[r2SCAN+rVV10] HgC4N2H14Br4(001) slab [P21/c]: depth of the conduction band minimum below the vacuum level in semilocal DFT = 4.38 eV, ionisation energy I at the semilocal level = 6.39 eV
[r2SCAN+rVV10] Cu1 Rb1 Te3 Zr1(001) slab [P21/m] (remark: about 2.5 eV less on a face of like energy): depth of the conduction band minimum below the vacuum level in semilocal DFT = 4.58 eV, ionisation energy I at the semilocal level = 4.71 eV
[r2SCAN+rVV10] O3 Rb2 Sn2(0001) slab [R-3m]: depth of the conduction band minimum below the vacuum level in semilocal DFT = 1.31 eV, ionisation energy I at the semilocal level = 2.44 eV
[r2SCAN] Mg1 O3 Pb1(11-20) slab [R3c]: depth of the conduction band minimum below the vacuum level in semilocal DFT = 6.10 eV, ionisation energy I at the semilocal level = 7.44 eV
[r2SCAN+U+rVV10] Cr1 Mg1 O12 P3 Ti1(10-10) slab [R3c]: depth of the conduction band minimum below the vacuum level in semilocal DFT = 6.12 eV, ionisation energy I at the semilocal level = 8.60 eV
[r2SCAN+rVV10] Ca5 N6 Si2(11-1) slab [C2/c] (remark: about 0.5 eV more on a face of like energy): depth of the conduction band minimum below the vacuum level in semilocal DFT = -0.01 eV, ionisation energy I at the semilocal level = 2.65 eV
[r2SCAN+rVV10] Ta2Ni3S8 [Pbam], (110) surface: depth of the conduction band minimum below the vacuum level in semilocal DFT = 5.03 eV, ionisation energy I at the semilocal level = 5.69 eV
[r2SCAN+rVV10] trirutile-type Li2TiF6(001) slab (remark: about 1.5 eV more on a face of like energy): depth of the conduction band minimum below the vacuum level in semilocal DFT = 3.65 eV, ionisation energy I at the semilocal level = 8.75 eV
[r2SCAN+rVV10] Ca2 O8 V3(31-1) slab [C2/m]: depth of the conduction band minimum below the vacuum level in semilocal DFT = 4.30 eV, ionisation energy I at the semilocal level = 4.66 eV
[r2SCAN+rVV10] BaIn2Te4 [Cccm], (011) surface: depth of the conduction band minimum below the vacuum level in semilocal DFT = 4.44 eV, ionisation energy I at the semilocal level = 5.64 eV
[r2SCAN+rVV10] weberite-type Y3TaO7(011) slab [C2221]: depth of the conduction band minimum below the vacuum level in semilocal DFT = 2.45 eV, ionisation energy I at the semilocal level = 6.53 eV
[r2SCAN+rVV10] SrTiSi2O7 [Cmcm], (010) surface: depth of the conduction band minimum below the vacuum level in semilocal DFT = 1.79 eV, ionisation energy I at the semilocal level = 6.04 eV
[r2SCAN+rVV10] As1 Ge1(20-1) slab [C2/m]: depth of the conduction band minimum below the vacuum level in semilocal DFT = 4.20 eV, ionisation energy I at the semilocal level = 4.67 eV
[r2SCAN+rVV10] As5 I1 Sr8(110) slab [I-4]: depth of the conduction band minimum below the vacuum level in semilocal DFT = 1.76 eV, ionisation energy I at the semilocal level = 3.68 eV
[r2SCAN+rVV10] CdZr(AsO4)2 [I-4m2], (100) surface: depth of the conduction band minimum below the vacuum level in semilocal DFT = 4.08 eV, ionisation energy I at the semilocal level = 8.07 eV
[r2SCAN+rVV10] Al6 Cd4 O12 Te1(100) slab [I-43m] (remark: a learned potential puts a cut that couldn't be used 0.65 J/m² lower): depth of the conduction band minimum below the vacuum level in semilocal DFT = 4.72 eV, ionisation energy I at the semilocal level = 7.83 eV
[r2SCAN+rVV10] Lu2Be2SiO7 [P-421m], (100) surface (remark: about 0.6 eV more on a face of like energy): depth of the conduction band minimum below the vacuum level in semilocal DFT = 1.11 eV, ionisation energy I at the semilocal level = 6.68 eV
[r2SCAN] scheelite-type CaMoO4 [I41/a], (001) surface: depth of the conduction band minimum below the vacuum level in semilocal DFT = 3.81 eV, ionisation energy I at the semilocal level = 7.79 eV
[r2SCAN+rVV10] Al1 Cu2 Ga1 S4(101) slab [I-4]: depth of the conduction band minimum below the vacuum level in semilocal DFT = 3.63 eV, ionisation energy I at the semilocal level = 5.49 eV
[r2SCAN+rVV10] K1 O1 Tl1(100) slab [C2/m]: depth of the conduction band minimum below the vacuum level in semilocal DFT = 2.30 eV, ionisation energy I at the semilocal level = 3.75 eV
[r2SCAN+rVV10] Hf2 N2 O1(11-3) slab [P1]: depth of the conduction band minimum below the vacuum level in semilocal DFT = 3.40 eV, ionisation energy I at the semilocal level = 5.73 eV
[r2SCAN+rVV10] K1 Li2 S4 Sb1(101) slab [I-42m] (remark: about 1.4 eV more on a face of like energy): depth of the conduction band minimum below the vacuum level in semilocal DFT = 2.73 eV, ionisation energy I at the semilocal level = 5.24 eV
[r2SCAN+rVV10] Li3AsO4 [Pmn21], (010) surface: depth of the conduction band minimum below the vacuum level in semilocal DFT = 1.62 eV, ionisation energy I at the semilocal level = 6.84 eV
[r2SCAN] β-NaFeO2-type LiGaSe2(010) slab: depth of the conduction band minimum below the vacuum level in semilocal DFT = 3.55 eV, ionisation energy I at the semilocal level = 6.28 eV